Computed values

According to HSE06 on r2SCAN geometries, an O atom (of a hydroxyl; neighbours Ga at 1.85 Å (which has 4 O), In at 2.25 Å (4 O); H at 0.973 Å; 0.97 Å from the defect) at interstitial H (charge -1; as a hydroxyl; nearest metals Ga at 2.5 Å, Ga at 2.6 Å, In at 2.7 Å, In at 3.2 Å and Ga at 3.2 Å) in amorphous indium-gallium oxide (1:2 In:Ga) (remark: such values missed their lab check; a learned potential made the glass; metals trap two of the electrons, and in HSE06 such forms are almost never as stable as charge +1) has a ¹⁷O quadrupole coupling C_Q (eQV_zz/h) of -6.56 MHz and an electric field gradient asymmetry parameter of 0.85.
At the r²SCAN level, an O atom (bonded to 2 In and 1 Zn; to 2 In and 2 Zn without the defect; 3.05 Å from the defect) at interstitial H (charge -1; as a hydroxyl; nearest metals Zn at 2.5 Å, Zn at 2.5 Å, In at 2.7 Å, Zn at 2.7 Å and Zn at 2.8 Å) in amorphous In-Ga-Zn oxide (In:Ga:Zn = 1:1:4) (remark: such values missed their lab check; a learned potential made the glass; metals trap two of the electrons, and in HSE06 such forms are almost never as stable as charge +1; includes a lasting rearrangement of the glass) shows a ¹⁷O quadrupole coupling C_Q (eQV_zz/h) of 4.93 MHz and an electric field gradient asymmetry parameter of 0.56.
At the LAK on r2SCAN geometries level, an O atom (bonded to 2 In and 2 Zn; 3.35 Å from the defect) at an O vacancy with one H 3.7 Å away (charge -1; as H on metal; the missing O was bonded to 1 In and 2 Zn; the metals nearest to the vacant site are Zn at 1.7 Å, In at 1.8 Å, Zn at 1.8 Å, Zn at 3.0 Å and In at 3.4 Å) in amorphous indium-zinc oxide (2:1 In:Zn) (remark: such values missed their lab check; a learned potential made the glass; it may ionize in a larger cell; metals trap two of the electrons, and in HSE06 such forms are almost never as stable as charge +1; the sign means little, as η is near 1) shows a ¹⁷O quadrupole coupling C_Q (eQV_zz/h) of 2.21 MHz.
According to r²SCAN, an O atom (bonded to 3 Ga; 3.03 Å from the defect) at an O vacancy holding two H (charge +2; as one H on metal and a hydroxyl; the missing O was bonded to 2 Ga and 1 Zn; nearest metals Ga at 1.8 Å, Ga at 1.9 Å, Zn at 3.2 Å, Ga at 3.4 Å and Ga at 3.5 Å) in amorphous gallium-zinc oxide (2:1 Ga:Zn) (remark: such values missed their lab check; a learned potential made the glass) has a ¹⁷O quadrupole coupling C_Q (eQV_zz/h) of -4.37 MHz and an electric field gradient asymmetry parameter of 0.80.